DFT results

formula  space group  system  theory  substitutional energy [eV]
β-MoB2  R-3m, #166  C substituting for B (C_B) (site 1 of 2), substitution level 1/16  DFT-PBEsol  1.3
CdHgS2  P3m1  Se substituting for S (next to 1 Cd and 3 Hg), 1 in 18  DFT-PBE  -0.1